formula	case	method	remark	result
Si(100)-(2×1):H, one H per surface dimer atom	reaction Si-H* + HfCp(NMe2)3 → Si-NMe2* + HfH(C5H5)(NMe2)2 (ligand's swap with surface hydrogen), 1.18 nm² surface cell	ωB97M-V//r2SCAN+rVV10	not checked against measurements	energy of adsorption before reaction, with negative values for bound states -0.81 eV; net reaction energy including product desorption, from separated reactants to separated products 0.24 eV; energy of reaction from isolated reactants to adsorbed products, before any product desorbs -0.51 eV; E_des of the gaseous product 0.75 eV
dissociation of adsorbed CH3NH2 into adsorbed CH2NH2 and H on Ni/Si-terminated NiSi(010) (b < a < c setting)	-	optB88-vdW//rev-vdW-DF2	not checked against measurements	ΔE_rxn (species adsorbed separately) -0.38 eV